Calculated properties

Compound & Space group & Theory & Remark & Energy of mixing from TiCu2 and TiAg2 in the P6/mmm structure [meV/atom] \\
\hline
Ti2CuAg3 & P-6m2 & LDA (VWN) & doubtful: it includes the strain energy of another functional's geometry & 33.62 \\